Crystal  Space group  Case  Theory  Remark  Result
the reaction Sc(N(CH3)2)3* → Sc(CH3NCH2)(N(CH3)2)2* + H* on Al/Sc-terminated Al3Sc(111) precovered with 15.3 Al per nm²  -  2.03 nm² cell  harmonic transition-state theory on rev-vdW-DF2  this method missed its lab check on clean surfaces' barriers; the surface itself rearranges; an adsorbed state may be short-lived; the barrier may be far too high, as the path may not begin at the reactant's lowest pose; only an estimate, as no saddle converged; may be too fast, as any rise to the separated fragments isn't counted  log10 of the forward rate constant in s⁻¹ (200 °C) 0.7; log10 of the forward rate constant in s⁻¹ (300 °C) 2.8; log10 of the forward rate constant in s⁻¹ (400 °C) 4.3
the third transition state in the aqueous cleavage of the Si-Ge bond of Si(GeH3)(OH)2-GeH3 (a cluster model of SiGe) by HF  -  2 further explicit waters, etchant at 1 mol/L, associative path; at this point: 2 H transfers  B3LYP-D4/C-PCM  -  Si-Ge distance (bond to the leaving group) 4.134 Å; magnitude of the imaginary frequency 768 cm-1
rutile germania  -  Pd<sub>i</sub>  DD-RSH-CAM  a lower state may be missing; this method missed its lab check on levels  emission width at 300 K (electron capture at charge +3) 0.76 eV
Mo–(CH<sub>3</sub>)<sub>3</sub>CN bond scission in surface-bound Mo((CH<sub>3</sub>)<sub>3</sub>CN)2Cl<sub>2</sub>, yielding Mo((CH<sub>3</sub>)<sub>3</sub>CN)Cl<sub>2</sub>* and (CH<sub>3</sub>)<sub>3</sub>CN*, on a (110) molybdenum surface with 11.4 coadsorbed Si atoms per nm²  -  1.75 nm² cell  harmonic transition-state theory on RPBE//rev-vdW-DF2  the barrier may be too high, as the path starts above the reactants' lowest state; the surface itself rearranges; may be too fast, as any rise to the separated fragments isn't counted  log10 of the reaction probability per collision from the gas (300 °C) -20.1
silicon (100) (clean p(2×2) buckled-dimer starting surface, added chlorine coverage 10.2 nm⁻²)  -  one impact of a neutral 15 eV Ar atom, incident along the normal, aimed at a point 0.1 Å from the highest atom, which is Cl, on a line that passes 0.10 Å from Cl 1.0 Å above the top and 1.68 Å from Si at the top, slab at 0 K, depths below the host's highest atom, negative above it  r²SCAN molecular dynamics  one trajectory, not a mean  distance from the projectile to its nearest atom (at 107.2 fs) 3.32 Å; distance from the projectile to its nearest atom (at 149.2 fs) 3.69 Å; distance from the projectile to its nearest atom (at 233.2 fs) 3.91 Å; distance from the projectile to its nearest atom (at 359.2 fs) 3.71 Å; distance from the projectile to its nearest atom (at 485.2 fs) 3.67 Å; distance from the projectile to its nearest atom (at 569.2 fs) 4.03 Å
luzonite-type Ga<sub>3</sub>AlAs<sub>4</sub>  -  Sn<sub>Al</sub>, an ordered alloy  HSE06 + a hydrogenic model with r²SCAN's band mass  this method missed its lab check  transition level above valence band (+1/0) 1.67 eV; transition level below conduction band (+1/0) 0.00 eV
amorphous oxide of Ga and Zn in the atomic ratio 2:1  -  Ga atom (bonded to 4 O; 3.82 Å from the defect) at an O vacancy (charge +2; the missing O was bonded to 2 Ga and 1 Zn; nearest metals Zn at 2.2 Å, Ga at 2.7 Å, Ga at 3.3 Å, Ga at 3.5 Å and Zn at 3.5 Å)  r²SCAN  not checked against measurements; a learned potential made the glass; without the cell's charged background, about 0.2 eV higher per unit of positive charge; with the core hole its sign may differ  initial-state Ga 1s binding-energy shift (relative to its element's mean in the defect-free film) -0.33 eV; initial-state Ga 1s binding-energy shift (relative to the same atom without the defect) 0.01 eV
theta-aluminum oxide  C2/m  H<sub>i</sub>–H<sub>i</sub> pair, charge -1, spin 1/2, about C1 symmetry, nucleus: O with 1 H at 1.50 Å and 3 Al at 1.84 to 1.92 Å, 1.5 Å from the atom with the most spin  HSE06  this charge is never the stable one  principal ¹⁷O hyperfine value (smallest in size) -98.8 MHz; principal ¹⁷O hyperfine value (middle in size) -99.2 MHz; principal ¹⁷O hyperfine value (largest in size) -210 MHz; core-polarization part of the isotropic ¹⁷O hyperfine coupling 29.6 MHz
electron ionization of gaseous TaCl<sub>4</sub>(OH) with neutral loss of TaCl<sub>4</sub> to leave OH⁺ and 2 free electrons  -  -  CCSD(T)//ωB97X-D3(BJ)  not checked against measurements  thermochemical threshold energy at 0 K 17.31 eV
OH/H-terminated Si<sub>0.5</sub>Ge<sub>0.5</sub>(100) (OH on dimer Si, H on dimer Ge, on alternate sides of the row)  -  etch step (*GeH)(*Si)2Si(OH) + HBr(g) → (*GeH)(*Si)SiBr(OH) + *SiH (HBr breaking the Si-Si back bond), at a site where one Si atom starts bonded to O at 1.66, Si at 2.35, Si at 2.37, Ge at 2.47 Å, 1.22 nm² cell  ωB97M-V//r²SCAN+rVV10  r2SCAN+rVV10 missed its lab check on barriers; a lower path may exist; one random arrangement of the alloy; other bonds change too  activation barrier (from the adsorbed state) 1.39 eV; transition-state energy (relative to the separated reactants) 1.02 eV; reverse barrier 1.66 eV
dissociation of SiH<sub>3</sub>Cl* into SiH<sub>2</sub>Cl* and H* on the Si-terminated (112) surface of tetragonal WSi<sub>2</sub> precovered with 14.5 Si/nm²  -  1.24 nm² cell  rev-vdW-DF2  this method missed its lab check on clean surfaces' barriers; the surface itself rearranges; the layer rearranges into a lower form than its reference; an adsorbed state may be short-lived; the search may have missed a lower arrangement of the layer  activation barrier from the adsorbed reactant 0.32 eV
β-Si<sub>3</sub>N<sub>4</sub>(0001) slab terminated by 6.0 NH<sub>2</sub> and 6.0 NH per square nanometer of surface  -  surface N atom (bonded to 3 H and Si; donating an H bond to N, donating 2 H bonds to O; level with the adsorbate-free surface's top heavy atom) beside reacted trifluoroacetylacetone (enol) (split into C5H4F3O2 (with no bond to the surface) and H (on N)), coverage 0.67 per nm²  r²SCAN ΔSCF on r²SCAN+rVV10 geometries  its lab check passed, but had no case like this; other products may be lower  core-level N 1s binding energy (from the vacuum level of the adsorbate-free surface, calibrated to one measured line) 404.01 eV; core-level N 1s binding-energy shift (relative to the substrate's own line) 3.59 eV; initial-state part of the N 1s shift (relative to the substrate's own line) 2.54 eV; final-state (screening) part of the N 1s shift (relative to the substrate's own line) 1.05 eV